Computed values

Formula  Symmetry  Method  Result
Mn4CoRhGe4  Pmm2  r²SCAN  ΔHf -0.25 eV per atom
manganese iron chromium sulfide MnFeCrS4  Imma  r²SCAN  theoretical density 3.86 g cm⁻³; energy relative to the most stable decomposition products -12 meV atom⁻¹; atomisation energy per atom 4.23 eV per atom
aluminum phosphide AlP  Cmc2_1  r²SCAN  mean atomic volume 22.2 Å^3/atom
lithium lanthanum osmium oxide LiLa2OsO6  P2_1/c  r²SCAN  current spin polarization along the optimal direction 0.0 %; max. AM spin splitting 0.00 eV; average AM spin splitting 0.000 eV; energy by which the lowest altermagnetic ordering is favored over its best non-AM competitor -2.3 meV per magnetic atom